DFT results

DFT (r2SCAN) gives BaMg3Pd (Pm-3m) a mean Bader basin volume (Ba) of 33.3 Å³, a mean Bader basin volume (Mg) of 13.8 Å³ and a mean Bader basin volume (Pd) of 63.4 Å³.
r²SCAN+rVV10 gives Y4OsCl4 (C2/c, #15) a mean Bader basin volume (Y) of 16.8 Å³, a mean Bader basin volume (Os) of 37.5 Å³ and a mean Bader basin volume (Cl) of 30.0 Å³.
DFT (r2SCAN) gives MoCr4Ru (F-43m, #216) a mean Bader basin volume (Mo) of 15.0 Å³, a mean Bader basin volume (Cr) of 10.7 Å³ and a mean Bader basin volume (Ru) of 17.1 Å³.
r²SCAN+rVV10 gives Rb2YUS4 (P2/m, #10) a mean Bader basin volume (Rb) of 27.4 Å³, a mean Bader basin volume (Y) of 14.9 Å³, a mean Bader basin volume (U) of 21.6 Å³ and a mean Bader basin volume (S) of 32.7 Å³.
r²SCAN+rVV10 gives NaTlIn2Br8 (R32, #155) a mean Bader basin volume (Na) of 10.5 Å³, a mean Bader basin volume (Tl) of 36.3 Å³, a mean Bader basin volume (In) of 18.8 Å³ and a mean Bader basin volume (Br) of 39.2 Å³.
r²SCAN+rVV10 gives FrSnS3 (P-1, #2) a mean Bader basin volume (Fr) of 42.6 Å³, a mean Bader basin volume (Sn) of 16.7 Å³ and a mean Bader basin volume (S) of 32.1 Å³.
DFT (r2SCAN) predicts that Sr3Al2(SeO3)6 (R-3c) has a mean Bader basin volume (Sr) of 16.9 Å³, a mean Bader basin volume (Al) of 3.3 Å³, a mean Bader basin volume (Se) of 15.9 Å³ and a mean Bader basin volume (O) of 14.8 Å³.
DFT (r2SCAN) predicts that NaEr(PO4)F (C2/m, #12) has a mean Bader basin volume (Na) of 8.4 Å³, a mean Bader basin volume (Er) of 11.9 Å³, a mean Bader basin volume (P) of 2.7 Å³, a mean Bader basin volume (O) of 14.4 Å³ and a mean Bader basin volume (F) of 13.1 Å³.
DFT (r2SCAN) predicts that Sc6As3TeS2 (C2/m, #12) has a mean Bader basin volume (Sc) of 11.2 Å³, a mean Bader basin volume (As) of 29.8 Å³, a mean Bader basin volume (Te) of 34.0 Å³ and a mean Bader basin volume (S) of 27.2 Å³.
DFT (r2SCAN) gives TiIr4Ga3 (Pmma, #51) a mean Bader basin volume (Ti) of 8.5 Å³, a mean Bader basin volume (Ir) of 18.5 Å³ and a mean Bader basin volume (Ga) of 10.2 Å³.
r²SCAN+rVV10 gives La2CuSe (Cmcm, #63) a mean Bader basin volume (La) of 25.2 Å³, a mean Bader basin volume (Cu) of 25.7 Å³ and a mean Bader basin volume (Se) of 31.8 Å³.
r²SCAN+rVV10 gives Mg3Se2S (Cc, #9) a mean Bader basin volume (Mg) of 6.6 Å³, a mean Bader basin volume (Se) of 44.4 Å³ and a mean Bader basin volume (S) of 40.1 Å³.
DFT (r2SCAN) gives NpPuN3 (C2/m, #12) a mean Bader basin volume (Np) of 16.6 Å³, a mean Bader basin volume (Pu) of 19.4 Å³ and a mean Bader basin volume (N) of 13.5 Å³.
DFT (r2SCAN) gives CaRh3Sn2 (P6mm, #183) a mean Bader basin volume (Ca) of 14.8 Å³, a mean Bader basin volume (Rh) of 21.4 Å³ and a mean Bader basin volume (Sn) of 20.3 Å³.
r²SCAN+U predicts that CsCuNiF5 (Imma, #74) has a mean Bader basin volume (Cs) of 33.6 Å³, a mean Bader basin volume (Cu) of 11.9 Å³, a mean Bader basin volume (Ni) of 8.7 Å³ and a mean Bader basin volume (F) of 13.9 Å³.
r²SCAN+rVV10 predicts that InSn2Sb3 (I4/mmm, #139) has a mean Bader basin volume (In) of 23.2 Å³, a mean Bader basin volume (Sn) of 25.3 Å³ and a mean Bader basin volume (Sb) of 31.8 Å³.
DFT (r2SCAN) predicts that Ta5VW4 (P4/mmm, #123) has a mean Bader basin volume (Ta) of 15.5 Å³, a mean Bader basin volume (V) of 13.0 Å³ and a mean Bader basin volume (W) of 19.0 Å³.
DFT (r2SCAN) gives SrIr2Ge2 (I4/mmm, #139) a mean Bader basin volume (Sr) of 17.5 Å³, a mean Bader basin volume (Ir) of 21.6 Å³ and a mean Bader basin volume (Ge) of 17.2 Å³.
DFT (r2SCAN) predicts that Ti2AlB6 (P6/mmm, #191) has a mean Bader basin volume (Ti) of 8.4 Å³, a mean Bader basin volume (Al) of 4.1 Å³ and a mean Bader basin volume (B) of 9.3 Å³.
DFT (r2SCAN) gives MnPtCuGa (F-43m, #216) a mean Bader basin volume (Mn) of 11.1 Å³, a mean Bader basin volume (Pt) of 20.0 Å³, a mean Bader basin volume (Cu) of 11.6 Å³ and a mean Bader basin volume (Ga) of 12.4 Å³.
r²SCAN+rVV10 gives TlMnScTe3 (Cmcm, #63) a mean Bader basin volume (Tl) of 30.5 Å³, a mean Bader basin volume (Mn) of 14.9 Å³, a mean Bader basin volume (Sc) of 12.0 Å³ and a mean Bader basin volume (Te) of 40.3 Å³.
DFT (r2SCAN) predicts that Ca2Ni3CuAs4 (P-4m2, #115) has a mean Bader basin volume (Ca) of 13.1 Å³, a mean Bader basin volume (Ni) of 13.9 Å³, a mean Bader basin volume (Cu) of 13.8 Å³ and a mean Bader basin volume (As) of 20.8 Å³.
DFT (r2SCAN) predicts that Y2AgSi3 (Fmmm, #69) has a mean Bader basin volume (Y) of 16.0 Å³, a mean Bader basin volume (Ag) of 23.1 Å³ and a mean Bader basin volume (Si) of 21.4 Å³.
r²SCAN+rVV10 gives Mn(NH2)2F2 (C2/m, #12) a mean Bader basin volume (Mn) of 6.8 Å³, a mean Bader basin volume (N) of 13.0 Å³, a mean Bader basin volume (H) of 2.9 Å³ and a mean Bader basin volume (F) of 13.5 Å³.
DFT (r2SCAN) predicts that ordered Sr0.2Ca0.8Sn3 (P4/mmm, #123) has a mean Bader basin volume (Sr) of 18.6 Å³, a mean Bader basin volume (Ca) of 14.4 Å³ and a mean Bader basin volume (Sn) of 30.8 Å³.
r²SCAN+rVV10 predicts that Ba2CuAu3Sb4 (P-4m2) has a mean Bader basin volume (Ba) of 26.7 Å³, a mean Bader basin volume (Cu) of 17.3 Å³, a mean Bader basin volume (Au) of 26.1 Å³ and a mean Bader basin volume (Sb) of 27.1 Å³.
DFT (r2SCAN) gives dinickel boride (Ni2B) (C2/m, #12) a mean Bader basin volume (Ni) of 10.2 Å³ and a mean Bader basin volume (B) of 6.3 Å³.
DFT (r2SCAN) gives BaRh2GeAs (I4mm, #107) a mean Bader basin volume (Ba) of 26.8 Å³, a mean Bader basin volume (Rh) of 19.0 Å³, a mean Bader basin volume (Ge) of 21.3 Å³ and a mean Bader basin volume (As) of 22.1 Å³.
r²SCAN+U+rVV10 predicts that caesium tetrachloroferrate(III) (CsFeCl4) (Pnma, #62) has a mean Bader basin volume (Cs) of 38.6 Å³, a mean Bader basin volume (Fe) of 11.1 Å³ and a mean Bader basin volume (Cl) of 34.7 Å³.
r²SCAN+rVV10 gives C11H13ClN2O2 (P21, #4) a mean Bader basin volume (C) of 9.5 Å³, a mean Bader basin volume (H) of 4.9 Å³, a mean Bader basin volume (O) of 18.6 Å³, a mean Bader basin volume (N) of 13.4 Å³ and a mean Bader basin volume (Cl) of 36.1 Å³.
DFT (r2SCAN) predicts that La7Rh5 (C2/m, #12) has a mean Bader basin volume (La) of 25.3 Å³ and a mean Bader basin volume (Rh) of 31.1 Å³.
DFT (r2SCAN) predicts that Y4TeSe2S (P2/m) has a mean Bader basin volume (Y) of 16.4 Å³, a mean Bader basin volume (Te) of 38.4 Å³, a mean Bader basin volume (Se) of 32.6 Å³ and a mean Bader basin volume (S) of 28.4 Å³.